DFT results

formula & symmetry & system & theory & remark & substitutional energy [eV] \\
\hline
Al$_{4}$Ni$_{3}$Rh & No. 123 & Pt$_{Rh}$ defect, 1 in 4 & MACE-MPA-0 (machine-learned potential) & - & 0.22 \\
AlGaSc$_{2}$N$_{4}$ & No. 10 & Sn$_{Al}$ defect, 1 in 4 & SCAN & doubtful: it includes the strain energy of another functional's geometry & 4.71 \\
V$_{2}$Nb & No. 227 & W$_{Nb}$ defect, 1 in 8 & optB88-vdW & doubtful: it includes the strain energy of another functional's geometry & -0.06 \\
CoCr$_{3}$Nb$_{2}$ & No. 166 & Ni$_{Co}$ defect, 1 in 4 & r2SCAN+rVV10 & doubtful: a missing or small moment may come from starting with too little spin, or none & -0.28 \\